Calculated properties

Formula & Symmetry & System & Theory & Computed band-gap energy [eV] & experimental value \\
\hline
Ba₂ZnO₃ & P-3m1 & - & sX-LDA & 3.20 & - \\
Sc2CoAs & Amm2 & -2.4% biaxial strain in the (010) plane & mBEEF & 0.00 & - \\
cubic SrTiO₃ & - & [001], [110] shear strain component = +1.5% & SOGGA11-X & 5.45 & unstrained SrTiO3 (Pm-3m): band gap 3.2 eV (bulk) \\
Cu₂HPSe₄ & P1 & - & DFT-PBEsol & 0.44 & - \\
CH₄N₂O & P2₁2₁2 & - & DFT (LDA) & 4.98 & - \\
CoNi₅ & P4/mmm & biaxially strained by +0.5% in the (001) plane & DFT-PBEsol & 0.00 & - \\
C2H6N10S2 & P-1 & - & HSE06+D3 & 3.44 & - \\
Sc₂PdSb₃ & P-4m2 & biaxially strained by -0.75% in the (001) plane & optB88-vdW & 0.00 & - \\